DFT results

With r²SCAN with a full core hole, we obtain for an O atom (neighbours Zn at 2.03 Å (which has 5 O), In at 2.11 Å (6 O), In at 2.12 Å (5 O), In at 2.34 Å (6 O)) in amorphous In-Ga-Zn oxide (In:Ga:Zn = 2:3:1) (defect-free, quenched sample 7, 1 eV broadening, energy scale calibrated to ZnO's measured peak) (remark: such values missed their lab check; a learned potential made the glass) an O K-edge absorption onset at a cross section of 0.25 Mb of 531.61 eV, a center of mass of the O K-edge XAS spectrum between 528 and 548 eV of 538.25 eV, an energy position of peak 1 of 3 in the O K-edge X-ray absorption near-edge structure of 533.2 eV, a hν at the 2nd of 3 O K-edge absorption maxima of 538.3 eV and a photon energy at the 3rd of 3 O K-edge absorption maxima of 545.1 eV.

Calculations on a Ga atom (bonded to 5 O at 1.88 to 2.06 Å) in Ga-Zn-O in the amorphous phase (Ga:Zn at. ratio 5:1) (quenched, defect-free, sample ID 6) with HSE06 on r²SCAN geometries (remark: such values missed their lab check; a learned potential made the glass) yield a C_Q (e²qQ/h) of ⁷¹Ga of -5.5 MHz.